Computed values

compound  system  theory  remark  switching barrier E_b [meV per formula unit]
Ce-substituted Pca2₁ HfO2, 9.38% of cation sites  zero pressure, single Hf29Ce3O64 SQS realization, lowest switching path found with all atoms free to move independently, 32 f.u.  DFT (LDA)  not checked against measurements  56.1
polar orthorhombic (Pca21) ZrO2 with Cd on 3.12% of the cation sites and compensating vacancies on 1.56% of the O sites  stress-free, one quasi-random Zr31CdO63 cell, lowest unconstrained path found for polarization reversal in 32 formula units  DFT (r2SCAN)  not checked against measurements  28.7